Simulation summary

Calculations on perovskite SrTiO₃ with 6 Ti replaced by Sn in a supercell of 8 formula units (single quasi-random supercell, zero stress) with LDA (remark: not checked against measurements) yield an energy relative to 0.25 perovskite SrTiO3 + 0.75 perovskite SrSnO3 of 32.1 meV per formula unit.